DFT results

Cs3As4OCl6F7 (P1), (010) surface; r2SCAN meta-GGA; surface energy: 0.08 J m⁻²
chalcopyrite magnesium silicon phosphide(102) slab; r2SCAN meta-GGA; surface energy: 0.91 J m⁻²
HfGaAgS<sub>4</sub>(211) slab (Imma); r2SCAN+rVV10 (remark: perhaps lowered by a distortion); surface energy: 0.43 J m⁻²
spinel Ni<sub>2</sub>MgO<sub>4</sub>(211) slab; r2SCAN meta-GGA; surface energy: 1.44 J m⁻²
NiCoP<sub>6</sub>(100) slab (C2/m), no spin; r2SCAN meta-GGA; surface energy: 1.05 J m⁻²
WTaSi<sub>4</sub>(106) slab (P4/nmm); r2SCAN meta-GGA; surface energy: 2.34 J m⁻²
W2ReC3 (P-62c), (11-21) surface; DFT (PBEsol); surface energy: 3.92 J m⁻²
IrSrO<sub>4</sub>(110) slab (Cm); r2SCAN meta-GGA; surface energy: 0.35 J m⁻²
Pt<sub>4</sub>Cu<sub>2</sub>SiB<sub>2</sub>S<sub>10</sub>(101) slab (P222<sub>1</sub>); r2SCAN meta-GGA (remark: may be polar); surface energy: 0.84 J m⁻²
Ru<sub>4</sub>Zr<sub>3</sub>Sc(211) slab (Im-3m); r2SCAN meta-GGA; surface energy: 2.51 J m⁻²
NbTlI<sub>3</sub>Br<sub>2</sub>Cl(100) slab (P1); r2SCAN+rVV10 (remark: perhaps lowered by a distortion); surface energy: 0.15 J m⁻²
WO3 (P63/m), (20-21) surface; r2SCAN+U; surface energy: 0.29 J m⁻²
tungsten oxytetrafluoride(110) slab (I4); r2SCAN meta-GGA; surface energy: 0.04 J m⁻²
SnTiCd<sub>2</sub>O<sub>6</sub>(001) slab (P2<sub>1</sub>/c); r2SCAN meta-GGA; surface energy: 1.19 J m⁻²
Be<sub>5</sub>Si<sub>3</sub>(041) slab (Cmcm); r2SCAN meta-GGA (remark: perhaps lowered by a distortion); surface energy: 0.54 J m⁻²
ZnTlKSiTe<sub>4</sub>(130) slab (I222); r2SCAN meta-GGA; surface energy: 0.27 J m⁻²